tetragonal Ca₂Ga₁₀Pt in I4/mmm was studied in r2SCAN meta-GGA, where its mean Bader basin volume V_Bader of Ca equals 14.8 Å3, its mean Bader basin volume V_Bader of Pt equals 23.5 Å3 and its mean Bader basin volume V_Bader of Ga equals 19.7 Å3. Pt6AgB3 in Cm was studied in r2SCAN meta-GGA, where its mean Bader basin volume V_Bader of Pt equals 17.5 Å3, its mean Bader basin volume V_Bader of Ag equals 15.3 Å3 and its mean Bader basin volume V_Bader of B equals 6.0 Å3.